Relaxed structures from a DFT study of W on Si's site at the C core of the Frank partial of vacancy type in SiC (P63mc)

They can include metastable forms and reference structures, such as a clean host or a free molecule. Learned potentials proposed many of the starting structures, and made any amorphous part.

The defect in the dipole's cell (C360Si359W, net moment 2 μB), relaxed in r2SCAN:
720
Lattice="15.9459 -19.0004 0.0069 16.0182 19.0004 0.1043 0 0 12.3107" pbc="T T T"
Si 21.266 -10.881 0.047
C 15.935 -9.073 0.032
Si 19.473 -8.432 0.05
C 14.195 -6.488 0.049
C 21.252 -8.993 0.053
C 19.48 -6.545 0.071
Si 15.981 -5.928 0.066
Si 21.235 -5.864 0.074
C 16.029 -4.058 0.101
C 21.252 -3.998 0.093
C 10.708 -3.721 0.063
Si 17.792 -3.436 0.107
Si 12.543 -3.332 0.098
C 17.87 -1.563 0.146
Si 21.357 -0.913 0.148
C 9.003 2.932 0.113
Si 10.731 3.757 0.139
Si 21.249 3.989 0.144
Si 16.031 4.057 0.146
C 10.697 5.62 0.11
Si 7.123 5.754 0.066
C 16.011 5.931 0.119
C 21.276 5.85 0.105
Si 12.46 6.382 0.114
Si 17.77 6.571 0.113
C 7.128 7.661 0.066
C 12.471 8.26 0.094
C 17.769 8.463 0.09
Si 10.662 8.686 0.084
Si 15.992 9.079 0.09
C 10.664 10.567 0.065
C 12.672 -1.504 0.178
Si 16.129 -0.933 0.155
Si 10.958 -0.832 0.189
C 16.121 0.932 0.185
C 11.025 0.954 0.219
Si 14.382 1.552 0.192
Si 19.538 1.551 0.217
C 14.293 3.412 0.152
C 19.493 3.422 0.152
C 21.275 0.917 0.3
W 8.944 0.868 0.486
C 25.259 0.461 1.346
C 7.99 -3.333 1.433
Si 4.463 -2.307 1.43
C 4.495 -0.346 1.37
Si 0.789 0.326 1.433
Si 6.335 0.305 1.377
C 16.783 -16.752 1.478
C 18.619 -14.198 1.528
C 13.233 -14.037 1.504
Si 15.032 -13.488 1.518
C 15.042 -11.569 1.545
C 9.731 -11.1 1.52
Si 13.286 -10.823 1.538
C 7.944 -8.39 1.504
Si 11.514 -8.15 1.54
C 6.161 -5.682 1.483
Si 7.967 -5.238 1.472
C 2.631 -2.899 1.45
Si 24.228 -1.103 1.538
C 30.893 -0.305 1.542
Si 27.186 0.532 1.481
C 6.323 2.322 1.527
Si 2.664 2.88 1.482
Si 20.408 -13.513 1.557
C 20.402 -11.584 1.579
Si 18.608 -10.994 1.566
C 18.598 -9.094 1.582
C 13.266 -8.931 1.555
C 23.925 -8.743 1.602
Si 16.83 -8.455 1.577
Si 22.118 -8.303 1.597
C 16.844 -6.566 1.602
C 22.117 -6.435 1.61
C 11.519 -6.268 1.558
Si 18.609 -5.935 1.612
Si 13.338 -5.83 1.589
Si 23.865 -5.709 1.6
C 18.645 -4.062 1.639
C 13.393 -3.98 1.632
C 23.844 -3.889 1.597
Si 15.178 -3.415 1.644
Si 20.395 -3.403 1.64
Si 9.808 -3.02 1.597
Si 25.497 -2.975 1.592
C 29.11 -2.932 1.568
C 27.365 2.521 1.565
Si 29.187 3.027 1.579
Si 8.044 3.334 1.628
Si 23.877 3.8 1.577
C 8.029 5.241 1.626
C 23.933 5.646 1.589
Si 25.754 6.002 1.603
Si 9.782 6.106 1.641
Si 20.415 6.507 1.642
C 9.799 7.989 1.627
Si 7.983 8.379 1.607
C 15.124 8.424 1.632
C 20.417 8.389 1.622
Si 23.994 8.721 1.61
Si 13.33 8.944 1.629
Si 18.655 9.076 1.624
C 13.32 10.844 1.608
C 18.641 10.974 1.606
Si 11.511 11.301 1.602
Si 22.2 11.409 1.605
Si 16.858 11.634 1.604
C 11.496 13.217 1.589
C 16.842 13.557 1.585
Si 13.217 14.089 1.582
Si 18.639 14.173 1.581
Si 14.972 16.756 1.558
C 15.267 -1.55 1.689
C 20.489 -1.542 1.68
Si 13.536 -0.91 1.71
Si 18.729 -0.936 1.688
C 13.546 0.93 1.737
C 18.694 0.929 1.745
Si 16.956 1.563 1.722
C 11.675 3.329 1.692
C 16.895 3.44 1.688
C 22.093 3.359 1.687
Si 13.406 3.991 1.686
Si 18.641 4.056 1.686
C 13.372 5.844 1.657
C 18.641 5.931 1.655
Si 15.125 6.537 1.654
C 9.878 -1.167 1.769
Si 11.793 1.513 1.76
Si 22.167 1.514 1.878
C 8.627 -0.181 2.253
C 7.199 -0.64 2.729
Si 24.479 1.275 2.832
Si 7.138 -2.562 2.94
Si 3.556 0.31 2.943
C 14.04 -16.691 3.01
Si 15.873 -16.097 3.021
Si 12.382 -13.298 3.047
Si 8.847 -7.854 3.044
C 8.831 -5.956 3.026
Si 5.298 -4.967 3.015
C 5.318 -3.036 2.983
C 1.714 -0.325 2.966
C 28.06 -0.269 3.043
C 3.579 2.24 3.019
C 15.914 -14.172 3.053
Si 17.713 -13.554 3.07
C 17.718 -11.635 3.098
C 12.384 -11.384 3.072
Si 15.943 -10.968 3.09
Si 21.264 -10.88 3.126
Si 10.637 -10.571 3.062
C 15.935 -9.073 3.109
C 21.252 -8.992 3.131
C 10.6 -8.68 3.072
Si 14.178 -8.365 3.1
Si 19.473 -8.432 3.127
Si 24.799 -8.038 3.141
C 14.195 -6.487 3.124
C 19.481 -6.544 3.148
C 24.8 -6.167 3.139
Si 15.981 -5.928 3.143
Si 10.658 -5.572 3.093
Si 26.521 -5.266 3.135
C 10.701 -3.703 3.138
Si 22.991 -3.315 3.135
C 26.493 -3.336 3.129
Si 28.158 -2.332 3.102
C 23.155 -1.419 3.109
Si 29.96 0.356 3.078
Si 5.388 2.931 3.061
C 24.698 3.093 3.095
Si 26.544 3.325 3.114
C 5.38 4.887 3.096
C 26.602 5.247 3.138
Si 23.074 6.328 3.14
C 7.126 7.663 3.147
C 23.076 8.202 3.147
C 10.664 10.567 3.143
C 21.302 10.843 3.146
C 15.974 10.982 3.147
Si 14.175 11.554 3.143
Si 19.533 11.579 3.144
C 14.147 13.495 3.124
C 19.518 13.495 3.125
Si 15.928 14.188 3.121
C 15.902 16.117 3.1
Si 17.726 16.749 3.092
Si 21.235 -5.864 3.151
C 16.029 -4.058 3.176
C 21.253 -3.998 3.17
Si 17.793 -3.436 3.183
Si 12.542 -3.331 3.173
C 17.869 -1.563 3.221
C 12.665 -1.504 3.246
Si 16.127 -0.933 3.227
Si 21.358 -0.913 3.225
C 8.982 2.868 3.199
C 14.292 3.412 3.229
C 19.493 3.422 3.229
Si 10.733 3.75 3.22
Si 21.249 3.989 3.222
Si 16.031 4.057 3.223
C 10.689 5.609 3.19
Si 7.117 5.758 3.152
C 16.01 5.931 3.197
C 21.276 5.85 3.183
Si 12.458 6.377 3.192
Si 17.77 6.571 3.191
C 12.469 8.256 3.172
C 17.769 8.463 3.168
Si 10.661 8.685 3.163
Si 21.321 8.953 3.157
Si 15.992 9.078 3.167
Si 10.948 -0.858 3.283
C 11.023 0.925 3.343
C 16.118 0.932 3.257
Si 14.378 1.552 3.264
Si 19.539 1.552 3.293
C 21.276 0.917 3.377
Si 9.21 1.029 3.526
Si 6.315 0.202 4.352
C 25.259 0.461 4.424
C 7.989 -3.333 4.504
C 2.618 -2.908 4.532
Si 4.441 -2.321 4.511
C 4.47 -0.369 4.45
Si 0.785 0.324 4.514
C 16.779 -16.752 4.557
C 18.616 -14.198 4.608
C 13.233 -14.038 4.582
Si 15.032 -13.488 4.596
Si 20.403 -13.509 4.638
C 15.042 -11.569 4.623
C 9.731 -11.101 4.597
Si 18.607 -10.993 4.644
Si 13.286 -10.823 4.615
C 13.266 -8.93 4.632
C 7.944 -8.39 4.582
Si 11.514 -8.148 4.616
C 11.519 -6.265 4.631
C 6.16 -5.683 4.56
Si 7.967 -5.236 4.551
C 29.109 -2.932 4.646
Si 24.228 -1.103 4.616
C 30.891 -0.306 4.621
Si 27.186 0.532 4.559
C 6.339 2.283 4.575
C 27.365 2.521 4.643
Si 2.658 2.88 4.563
Si 14.971 16.755 4.637
C 20.399 -11.581 4.659
C 18.597 -9.094 4.66
C 23.925 -8.743 4.68
Si 16.83 -8.455 4.655
Si 22.118 -8.303 4.675
C 16.844 -6.566 4.678
C 22.117 -6.435 4.688
Si 18.61 -5.935 4.689
Si 13.339 -5.831 4.664
Si 23.866 -5.709 4.678
C 18.646 -4.062 4.715
C 13.395 -3.981 4.705
C 23.844 -3.889 4.675
Si 15.18 -3.416 4.719
Si 20.396 -3.403 4.717
Si 9.809 -3.012 4.683
Si 25.497 -2.975 4.67
Si 29.187 3.026 4.657
Si 8.032 3.31 4.716
Si 23.877 3.799 4.655
C 8.029 5.221 4.7
C 23.933 5.646 4.667
C 13.372 5.843 4.735
C 18.641 5.931 4.733
Si 25.754 6.002 4.681
Si 9.778 6.1 4.721
Si 15.126 6.537 4.732
Si 20.415 6.507 4.72
C 9.797 7.985 4.704
Si 7.982 8.379 4.685
C 15.124 8.424 4.71
C 20.417 8.389 4.7
Si 23.994 8.72 4.688
Si 13.33 8.943 4.707
Si 18.655 9.075 4.704
C 13.32 10.843 4.685
C 18.64 10.973 4.687
Si 11.511 11.301 4.68
Si 22.2 11.409 4.683
Si 16.856 11.631 4.683
C 11.496 13.216 4.667
C 16.837 13.553 4.664
Si 13.217 14.089 4.66
Si 18.633 14.167 4.659
C 15.27 -1.552 4.762
C 20.49 -1.543 4.757
Si 13.54 -0.913 4.782
Si 18.731 -0.936 4.763
C 13.563 0.928 4.814
C 18.695 0.929 4.82
Si 16.957 1.563 4.795
C 11.678 3.323 4.77
C 16.896 3.439 4.764
C 22.093 3.359 4.765
Si 13.41 3.991 4.763
Si 18.641 4.055 4.763
C 9.935 -1.177 4.868
Si 11.824 1.509 4.858
Si 22.167 1.514 4.955
C 8.756 -0.076 5.164
C 7.274 -0.561 5.727
Si 24.478 1.275 5.91
Si 7.175 -2.517 5.998
C 1.712 -0.326 6.045
Si 3.555 0.302 6.018
C 14.04 -16.692 6.088
Si 15.872 -16.097 6.101
C 15.913 -14.172 6.131
Si 17.712 -13.554 6.148
Si 12.382 -13.298 6.125
C 12.384 -11.384 6.15
Si 10.637 -10.571 6.139
C 10.6 -8.681 6.148
Si 8.847 -7.854 6.121
C 8.833 -5.956 6.103
Si 5.31 -4.954 6.092
C 5.341 -3.01 6.058
C 28.06 -0.269 6.121
C 3.583 2.236 6.092
Si 5.401 2.91 6.122
C 17.717 -11.635 6.176
Si 15.942 -10.969 6.168
Si 21.264 -10.881 6.204
C 15.936 -9.073 6.187
C 21.252 -8.993 6.209
Si 14.179 -8.366 6.177
Si 19.473 -8.432 6.205
Si 24.799 -8.037 6.219
C 14.197 -6.489 6.2
C 19.48 -6.544 6.226
C 24.8 -6.167 6.216
Si 15.982 -5.929 6.219
Si 21.235 -5.864 6.229
Si 10.662 -5.575 6.17
Si 26.521 -5.266 6.213
C 21.252 -3.997 6.248
C 10.709 -3.711 6.213
Si 12.549 -3.336 6.249
Si 22.99 -3.315 6.213
C 26.493 -3.336 6.206
Si 28.158 -2.332 6.18
C 23.155 -1.419 6.187
Si 29.96 0.356 6.157
C 24.698 3.093 6.172
Si 26.543 3.325 6.191
C 5.382 4.874 6.167
C 26.602 5.247 6.215
Si 7.118 5.749 6.226
Si 23.074 6.328 6.217
C 7.127 7.657 6.222
C 23.076 8.202 6.225
C 12.469 8.256 6.25
C 17.769 8.463 6.247
Si 10.66 8.684 6.24
Si 21.321 8.953 6.235
Si 15.992 9.078 6.245
C 10.664 10.566 6.22
C 21.303 10.843 6.225
C 15.974 10.982 6.226
Si 14.174 11.553 6.221
Si 19.537 11.583 6.222
C 14.146 13.495 6.202
C 19.526 13.504 6.202
Si 15.927 14.187 6.199
C 15.9 16.117 6.18
Si 17.723 16.748 6.172
C 16.031 -4.059 6.251
Si 17.795 -3.436 6.259
C 17.874 -1.564 6.296
C 12.691 -1.511 6.327
Si 16.134 -0.934 6.302
Si 21.357 -0.913 6.302
C 16.127 0.931 6.334
Si 14.392 1.552 6.342
C 8.989 2.865 6.278
C 14.295 3.412 6.306
C 19.493 3.422 6.306
Si 10.736 3.749 6.3
Si 21.249 3.989 6.299
Si 16.033 4.057 6.3
C 10.69 5.607 6.267
C 16.011 5.931 6.274
C 21.276 5.85 6.261
Si 12.459 6.377 6.27
Si 17.771 6.571 6.269
Si 10.981 -0.867 6.368
C 11.05 0.922 6.426
Si 19.539 1.551 6.37
C 21.276 0.916 6.454
Si 9.232 1.026 6.564
Si 6.357 0.232 7.396
C 4.494 -0.358 7.518
C 25.258 0.461 7.502
C 16.782 -16.753 7.635
C 6.166 -5.677 7.637
Si 7.972 -5.229 7.624
C 8.002 -3.322 7.572
C 2.628 -2.902 7.608
Si 4.457 -2.307 7.586
Si 0.79 0.324 7.594
Si 27.185 0.532 7.637
C 6.35 2.287 7.649
Si 2.664 2.878 7.638
C 18.618 -14.2 7.684
C 13.233 -14.038 7.66
Si 15.031 -13.488 7.674
Si 20.406 -13.516 7.712
C 15.042 -11.57 7.701
C 20.401 -11.586 7.734
C 9.731 -11.1 7.675
Si 18.608 -10.994 7.721
Si 13.287 -10.823 7.693
C 18.598 -9.094 7.738
C 13.267 -8.932 7.709
Si 16.829 -8.455 7.732
C 7.945 -8.391 7.659
Si 11.516 -8.152 7.692
C 11.524 -6.274 7.705
Si 13.342 -5.835 7.741
Si 25.497 -2.975 7.748
C 29.11 -2.932 7.725
Si 24.227 -1.103 7.694
C 30.894 -0.306 7.701
C 27.365 2.521 7.721
Si 29.187 3.026 7.735
Si 23.877 3.8 7.732
C 23.933 5.646 7.745
C 11.496 13.216 7.745
C 16.841 13.556 7.741
Si 13.217 14.089 7.738
Si 18.638 14.173 7.737
Si 14.972 16.755 7.716
C 23.925 -8.743 7.757
Si 22.118 -8.303 7.753
C 16.843 -6.566 7.756
C 22.117 -6.434 7.765
Si 18.609 -5.935 7.767
Si 23.865 -5.709 7.756
C 18.645 -4.062 7.794
C 13.403 -3.987 7.78
C 23.843 -3.889 7.753
Si 15.186 -3.418 7.796
Si 20.395 -3.403 7.795
Si 9.823 -3.016 7.755
C 15.287 -1.555 7.839
C 20.49 -1.543 7.835
Si 18.73 -0.937 7.842
Si 8.04 3.31 7.793
C 11.684 3.325 7.848
C 16.897 3.439 7.842
C 22.092 3.359 7.843
Si 13.414 3.993 7.841
Si 18.642 4.055 7.841
C 8.03 5.221 7.776
C 13.374 5.844 7.812
C 18.642 5.931 7.811
Si 25.754 6.002 7.758
Si 9.778 6.102 7.798
Si 15.127 6.538 7.81
Si 20.415 6.507 7.798
C 9.797 7.985 7.781
Si 7.982 8.379 7.761
C 15.124 8.424 7.788
C 20.418 8.39 7.778
Si 23.994 8.721 7.765
Si 13.33 8.943 7.784
Si 18.655 9.077 7.781
C 13.32 10.843 7.763
C 18.642 10.976 7.764
Si 11.511 11.301 7.757
Si 22.202 11.412 7.76
Si 16.858 11.634 7.761
C 9.958 -1.182 7.934
Si 13.564 -0.915 7.857
C 13.581 0.927 7.89
C 18.697 0.928 7.899
Si 11.846 1.512 7.932
Si 16.96 1.562 7.875
Si 22.166 1.514 8.033
C 8.776 -0.069 8.19
C 7.292 -0.553 8.774
Si 24.478 1.275 8.987
C 5.352 -3.003 9.134
Si 7.189 -2.511 9.066
C 1.729 -0.323 9.124
Si 3.582 0.307 9.094
C 14.041 -16.691 9.166
Si 15.873 -16.097 9.177
C 15.914 -14.172 9.209
Si 17.714 -13.555 9.225
Si 12.382 -13.298 9.203
C 12.384 -11.384 9.228
Si 15.943 -10.969 9.245
Si 10.638 -10.571 9.217
C 10.601 -8.68 9.226
Si 8.848 -7.855 9.197
C 8.836 -5.957 9.177
Si 10.668 -5.587 9.241
Si 5.316 -4.948 9.169
C 28.06 -0.269 9.199
Si 29.961 0.357 9.235
C 3.591 2.238 9.17
Si 5.409 2.911 9.198
C 5.385 4.874 9.243
Si 17.732 16.752 9.249
C 17.718 -11.636 9.253
Si 21.264 -10.881 9.28
C 15.936 -9.073 9.265
C 21.251 -8.993 9.287
Si 14.179 -8.366 9.256
Si 19.473 -8.432 9.283
Si 24.799 -8.038 9.297
C 14.196 -6.488 9.28
C 19.48 -6.544 9.303
C 24.8 -6.167 9.294
Si 15.981 -5.929 9.299
Si 21.235 -5.864 9.307
Si 26.521 -5.266 9.29
C 16.03 -4.058 9.333
C 21.252 -3.997 9.326
C 10.724 -3.731 9.277
Si 17.794 -3.436 9.339
Si 12.56 -3.343 9.323
Si 22.99 -3.315 9.291
C 26.493 -3.336 9.284
Si 28.158 -2.332 9.258
C 23.154 -1.419 9.265
C 24.698 3.093 9.25
Si 26.543 3.325 9.269
C 26.601 5.247 9.293
C 10.69 5.612 9.342
Si 7.118 5.756 9.3
C 21.276 5.85 9.339
Si 23.074 6.328 9.295
Si 12.46 6.379 9.347
Si 17.771 6.572 9.346
C 7.126 7.662 9.296
C 23.077 8.202 9.303
C 12.469 8.257 9.327
C 17.769 8.464 9.324
Si 10.661 8.685 9.317
Si 21.321 8.955 9.313
Si 15.993 9.08 9.323
C 10.664 10.567 9.298
C 21.304 10.846 9.302
C 15.975 10.983 9.303
Si 14.175 11.554 9.298
Si 19.539 11.587 9.299
C 14.149 13.496 9.28
C 19.531 13.508 9.279
Si 15.93 14.19 9.277
C 15.906 16.119 9.257
C 17.873 -1.564 9.378
C 12.72 -1.52 9.394
Si 11.024 -0.876 9.419
Si 16.133 -0.935 9.385
Si 21.357 -0.913 9.381
C 16.13 0.93 9.414
Si 14.396 1.551 9.423
Si 19.538 1.551 9.449
C 8.995 2.865 9.357
C 14.297 3.412 9.384
C 19.492 3.422 9.385
Si 10.741 3.754 9.377
Si 21.248 3.989 9.377
Si 16.034 4.058 9.378
C 16.012 5.931 9.352
C 11.077 0.914 9.486
C 21.275 0.916 9.533
Si 9.271 1.03 9.597
Si 6.391 0.251 10.486
C 8.016 -3.329 10.647
C 4.524 -0.355 10.607
C 25.258 0.461 10.579
C 16.784 -16.751 10.711
C 13.233 -14.037 10.737
C 7.945 -8.39 10.736
C 6.168 -5.676 10.714
Si 7.975 -5.233 10.699
C 2.637 -2.898 10.686
Si 4.47 -2.304 10.664
Si 0.793 0.326 10.668
Si 27.185 0.532 10.714
C 6.359 2.289 10.733
Si 2.666 2.88 10.714
C 18.62 -14.199 10.761
Si 15.032 -13.488 10.751
Si 20.409 -13.515 10.789
C 15.042 -11.57 10.779
C 20.402 -11.585 10.811
C 9.731 -11.1 10.753
Si 18.608 -10.995 10.799
Si 13.287 -10.823 10.771
C 18.598 -9.095 10.815
C 13.267 -8.931 10.788
C 23.925 -8.743 10.834
Si 16.83 -8.456 10.81
Si 22.118 -8.303 10.83
Si 11.515 -8.151 10.772
C 16.843 -6.566 10.835
C 22.117 -6.435 10.843
C 11.52 -6.27 10.788
Si 18.609 -5.935 10.845
Si 13.339 -5.832 10.823
Si 23.865 -5.709 10.834
C 23.843 -3.889 10.83
Si 9.847 -3.056 10.814
Si 25.497 -2.975 10.826
C 29.111 -2.931 10.802
Si 24.227 -1.103 10.771
C 30.896 -0.305 10.776
C 27.365 2.521 10.798
Si 29.187 3.027 10.813
Si 23.877 3.8 10.81
C 8.03 5.237 10.844
C 23.933 5.646 10.822
Si 25.754 6.003 10.836
Si 7.983 8.379 10.838
Si 23.994 8.721 10.843
C 13.32 10.845 10.84
C 18.643 10.978 10.841
Si 11.511 11.301 10.835
Si 22.203 11.413 10.838
Si 16.859 11.635 10.838
C 11.497 13.217 10.823
C 16.844 13.558 10.819
Si 13.218 14.09 10.815
Si 18.642 14.176 10.814
Si 14.973 16.757 10.792
C 18.645 -4.062 10.873
C 13.396 -3.982 10.867
Si 15.181 -3.416 10.878
Si 20.395 -3.403 10.873
C 15.275 -1.553 10.924
C 20.489 -1.543 10.914
Si 13.548 -0.911 10.945
Si 18.73 -0.936 10.922
Si 8.051 3.324 10.877
C 11.685 3.336 10.92
C 16.896 3.439 10.922
C 22.092 3.359 10.921
Si 13.413 3.996 10.918
Si 18.641 4.055 10.919
C 13.375 5.847 10.89
C 18.641 5.931 10.889
Si 9.78 6.106 10.875
Si 15.127 6.539 10.887
Si 20.415 6.507 10.875
C 9.798 7.989 10.858
C 15.125 8.425 10.865
C 20.418 8.39 10.855
Si 13.331 8.945 10.862
Si 18.656 9.078 10.859
C 10.022 -1.243 10.956
C 13.575 0.929 10.967
C 18.695 0.928 10.979
Si 11.837 1.523 11.006
Si 16.957 1.562 10.957
C 8.861 -0.216 11.11
Si 22.167 1.514 11.111
C 7.451 -0.585 11.793
Si 24.478 1.275 12.065
C 14.041 -16.691 12.242
Si 5.32 -4.947 12.247
C 5.366 -2.992 12.211
Si 7.217 -2.528 12.154
C 1.726 -0.322 12.198
Si 3.576 0.312 12.167
C 3.589 2.241 12.246
Si 15.874 -16.097 12.254
C 15.914 -14.172 12.286
Si 17.714 -13.555 12.302
Si 12.382 -13.298 12.28
C 17.718 -11.636 12.331
C 12.384 -11.384 12.305
Si 15.943 -10.969 12.323
Si 10.637 -10.571 12.295
C 10.601 -8.68 12.305
Si 14.178 -8.366 12.334
Si 8.847 -7.855 12.276
C 8.832 -5.957 12.258
Si 10.661 -5.582 12.329
Si 28.158 -2.332 12.335
C 23.154 -1.419 12.342
C 28.06 -0.269 12.276
Si 29.961 0.357 12.311
Si 5.405 2.917 12.277
C 24.698 3.093 12.328
Si 26.543 3.325 12.347
C 5.387 4.876 12.322
C 15.906 16.12 12.333
Si 17.731 16.753 12.324
Si 24.799 -8.038 12.374
C 24.8 -6.167 12.371
Si 26.521 -5.266 12.368
Si 22.99 -3.315 12.368
C 26.493 -3.336 12.361
C 26.602 5.247 12.371
Si 23.074 6.328 12.373
C 23.077 8.203 12.38
Si 21.321 8.954 12.39
C 21.304 10.844 12.378
C 15.975 10.983 12.38
Si 14.175 11.555 12.376
Si 19.54 11.587 12.377
C 14.148 13.496 12.357
C 19.533 13.511 12.357
Si 15.93 14.19 12.353
